According to r²SCAN+rVV10, a top Hf atom (originally bonded to 6 F) carrying 3 tfac (the surface has 3 F fewer; tfac = trifluoroacetylacetonate) on (100) facet of HfF4 (1.52 nm² supercell) (remark: a state may be metastable; crowded by its periodic images) has a Bader charge of the Hf atom of 2.95 e, a total Bader charge of the ligands of -1.92 e, an outward displacement of the Hf atom of 0.14 Å, a length of the Hf atom's shortest bond to the surface of 2.08 Å and a number of the Hf atom's remaining bonds to the surface of 5.
At the r²SCAN+rVV10 level, a top Hf atom (originally bonded to 6 F) carrying 1 H (the surface has 1 F fewer) on amorphous HfOF2 (1.39 nm² supercell) (remark: one site of one small amorphous model) shows a Bader charge of the Hf atom of 2.83 e, an outward displacement of the Hf atom of -0.10 Å, a length of the Hf atom's shortest bond to the surface of 2.01 Å and a number of the Hf atom's remaining bonds to the surface of 4.